Formula; Symmetry; Case; Method; Result
alpha-NaAlO2; R-3m; Pb substituting for Al, under +1.2% of biaxial strain in the (0001) plane (on the ordered crystal's own axes), 1 in 7; PBE+D3(BJ); "total spin moment per cell 0.926 μ_B; largest local magnetic moment (spin contribution) 0.241 μ_B"
Zn6SSe3Te2; P3m1, No. 156; neutral Te vacancy defect (VTe) (site 2 of 2), 36-atom supercell, referenced to the pure elements; DFT (PBE); formation enthalpy 2.5 eV